Calculated properties

Al(CH3)3(ads) → Al(CH3)2(ads) + CH3(ads) on Al3Ti(110) with Al termination was studied in r²SCAN+rVV10//rev-vdW-DF2 (remark: the same calculation in rev-vdW-DF2 missed its lab check; no saddle, as the path falls straight to the products; further bonds break past the saddle), where its top of the proposed energy profile, referenced to the adsorbed reactant equals 0.05 eV and its highest energy on the proposed pathway, relative to the vapor-phase reactant equals -1.07 eV. Within r²SCAN+rVV10//rev-vdW-DF2, the reaction Rh(PF3)* → Rh* + PF3* on Rh(111) precovered with 3.0 PF3 per nm² (1.01 nm² cell) (remark: the same calculation in rev-vdW-DF2 missed its lab check on clean surfaces' barriers; the layer rearranges into a higher form than its reference, and a lower one may exist; no saddle, and the path may rise further; the slab's lower magnetic state isn't used) is found to have a top of the proposed energy profile, referenced to the adsorbed reactant of 0.27 eV and a ΔE from the separately adsorbed products to the top of the proposed path of 0.42 eV. the Ru(CH3)Cl(CO)3* fragmentation step giving RuCl(CO)3* + CH3* on an Ru(0001) slab was studied in optB88-vdW//rev-vdW-DF2 (remark: the same calculation in rev-vdW-DF2 missed its lab check; no saddle, as the path falls straight to the products), where its top of the proposed energy profile, referenced to the adsorbed reactant equals 0.32 eV. the reaction CuCl* → Cu* + Cl* on Al-terminated θ-CuAl2(001) precovered with 4.1 CH3 per nm² (simulation cell of 1.46 nm² in the surface plane) was studied in rev-vdW-DF2 (remark: this method missed its lab check on clean surfaces' barriers; the surface itself rearranges; an adsorbed state may be short-lived; it may split as it lands; no saddle, as the path falls straight to the products), where its top of the proposed energy profile, referenced to the adsorbed reactant equals 0.04 eV. Within rev-vdW-DF2, loss of chlorine to the surface, cyclo[CH(SiCl)CHCHCHCH]* → cyclo[CH(Si)CHCHCHCH]* + Cl*, on Ni-terminated δ-Ni2Si(100) (axes b < a < c) (remark: this method missed its lab check; no saddle, as the path falls straight to the products) is found to have a top of the proposed energy profile, referenced to the adsorbed reactant of 0.00 eV. Within RPBE//rev-vdW-DF2, the reaction Mo(CH3)Cp2Cl* → MoCp2Cl* + CH3* on Mo(110) (remark: the barrier may be far too high, as the path may not begin at the reactant's lowest pose; no saddle was found on the path) is found to have a top of the proposed energy profile, referenced to the adsorbed reactant of 0.38 eV. the elementary step *MoCl3 → *MoCl2 + *Cl on tetragonal-phase MoSi2(110) with mixed Mo/Si termination was studied in RPBE//rev-vdW-DF2 (remark: no saddle, and the path may rise further), where its top of the proposed energy profile, referenced to the adsorbed reactant equals 0.07 eV. Within rev-vdW-DF2, the transfer of one iodine atom from adsorbed Mo(NH2)I4 to the Mo/N-terminated β-Mo2N(001) surface to leave adsorbed Mo(NH2)I3 (remark: this method missed its lab check; no saddle, as the path falls straight to the products) is found to have a top of the proposed energy profile, referenced to the adsorbed reactant of 0.00 eV. Within RPBE//rev-vdW-DF2, W(CH2)(CH3)5* dissociation to W(CH3)5* + CH2* on Si-terminated WSi2(112) (tetragonal phase) (remark: the surface itself rearranges; the barrier may be far too high, as the path may not begin at the reactant's lowest pose; no saddle, as the path falls straight to the products) is found to have a top of the proposed energy profile, referenced to the adsorbed reactant of 0.98 eV. Within r²SCAN+rVV10//rev-vdW-DF2, Al–ligand bond breaking on Al-terminated Al3Ta(110) (Al(CH3CH(CH2)CH3)(CH3)* → Al(CH3CH(CH2)CH3)* + CH3*) (remark: the same calculation in rev-vdW-DF2 missed its lab check; no saddle, as the path falls straight to the products; the top lies below the separated reactants or products) is found to have a top of the proposed energy profile, referenced to the adsorbed reactant of 0.21 eV. Within rev-vdW-DF2, Co(CO)2* dissociation into Co(CO)* and CO* on the Co/Si-terminated CoSi2(110) surface (remark: this method missed its lab check; no saddle was found on the path) is found to have a top of the proposed energy profile, referenced to the adsorbed reactant of 0.12 eV. Co(CH2CHCH2)_ads → Co_ads + CH2CHCH2_ads on cobalt (0001) was studied in RPBE//rev-vdW-DF2 (remark: no saddle, as the path falls straight to the products), where its top of the proposed energy profile, referenced to the adsorbed reactant equals 0.55 eV. Within RPBE//rev-vdW-DF2, decomposition of adsorbed CHCCCHCHC to adsorbed CCHCHC and adsorbed CHC on Ir(211) with 5.5 preadsorbed O atoms per nm² (simulation cell of 1.09 nm² in the surface plane) (remark: the barrier may be far too high, as the top wasn't joined to the reactant; no saddle, as the path falls straight to the products) is found to have a top of the proposed energy profile, referenced to the adsorbed reactant of 1.38 eV and a ΔE from the separately adsorbed products to the top of the proposed path of 2.04 eV. Within optB88-vdW//rev-vdW-DF2, the reaction Ta((CH3)3CN)(N(CH3)2)2N* → Ta((CH3)3CN)(N(CH3)2)2* + N* on N-terminated ε-TaN(10-11) (remark: the same calculation in rev-vdW-DF2 missed its lab check; no saddle was found on the path) is found to have a top of the proposed energy profile, referenced to the adsorbed reactant of 0.60 eV. the breakdown of surface-bound Al(CH3CH(CH2)CH3)(CH3) into Al(CH3) and CH3CH(CH2)CH3 adsorbates on the aluminum-terminated (110) face of γ-phase TiAl was studied in RPBE//rev-vdW-DF2 (remark: no saddle, as the path falls straight to the products), where its top of the proposed energy profile, referenced to the adsorbed reactant equals 0.07 eV. Within optB88-vdW//rev-vdW-DF2, Ir(CH2CHCH2)2* dissociation into Ir(CH2CHCH2)* and CH2CHCH2* on the Al/Ir-terminated IrAl(110) surface (remark: the same calculation in rev-vdW-DF2 missed its lab check; a bond is so stretched that an adsorbate may be little more than its pieces; no saddle, and the path may rise further) is found to have a top of the proposed energy profile, referenced to the adsorbed reactant of 0.36 eV. Within rev-vdW-DF2, Mo(CO)2(ads) → Mo(CO)(ads) + CO(ads) on Mo3Si(110) with Si termination (remark: this method missed its lab check; no saddle, as the path falls straight to the products) is found to have a top of the proposed energy profile, referenced to the adsorbed reactant of 0.42 eV. Within optB88-vdW//rev-vdW-DF2, the reaction WOCl4* → WOCl3* + Cl* on W(110) (remark: the same calculation in rev-vdW-DF2 missed its lab check; it probably has a faster way to split; no saddle, as the path falls straight to the products; the top lies below the separated reactants or products) is found to have a top of the proposed energy profile, referenced to the adsorbed reactant of -0.02 eV and a highest energy on the proposed pathway, relative to the vapor-phase reactant of -4.67 eV. Within RPBE//rev-vdW-DF2, CHCHCCCH* dissociation into CHCHC* and CHC* on the Ni/Si-terminated NiSi(111) surface (remark: no saddle was found on the path) is found to have a top of the proposed energy profile, referenced to the adsorbed reactant of 1.82 eV. Within rev-vdW-DF2, the decomposition of ScCl2* to ScCl* and Cl* on the Sc/Si-terminated (010) surface of ScSi indexed with c < a < b (remark: this method missed its lab check; the program warned about an electronic state; no saddle was found on the path) is found to have a top of the proposed energy profile, referenced to the adsorbed reactant of 0.93 eV. SiH2CH2CHCH2* → CH2CHCH2* + SiH2* on Si-terminated RhSi(011) (MnP type, lattice parameters b < a < c) was studied in rev-vdW-DF2 (remark: this method missed its lab check; no saddle, as the path falls straight to the products), where its top of the proposed energy profile, referenced to the adsorbed reactant equals 0.42 eV. the reaction SiOCH(CH2N(CH3)2)(CH3)* → dmap* + Si* on Si-terminated NiSi2(111) (dmap: 1-dimethylamino-2-propoxide) was studied in rev-vdW-DF2 (remark: this method missed its lab check; no saddle was found on the path), where its top of the proposed energy profile, referenced to the adsorbed reactant equals 0.11 eV. the reaction Ru(Me-amd)2(CO)2* → Ru(Me-amd)2(CO)* + CO* on Ru/Si-terminated CsCl-type RuSi(110) (Me-amd: N,N'-dimethylacetamidinate) was studied in optB88-vdW//rev-vdW-DF2 (remark: the same calculation in rev-vdW-DF2 missed its lab check; no saddle, as the path falls straight to the products; the top lies below the separated reactants or products), where its top of the proposed energy profile, referenced to the adsorbed reactant equals -0.03 eV and its highest energy on the proposed pathway, relative to the vapor-phase reactant equals -1.13 eV. the reaction Ti(N(CH3)2)3(Cp)* → Ti(cyclo[CCHCHCHCH])(N(CH3)2)3* + H* on Si-terminated C54-TiSi2(111) was studied in rev-vdW-DF2 (remark: this method missed its lab check; the surface itself rearranges; no saddle, as the path falls straight to the products), where its top of the proposed energy profile, referenced to the adsorbed reactant equals 1.02 eV and its highest energy on the proposed pathway, relative to the vapor-phase reactant equals -0.21 eV.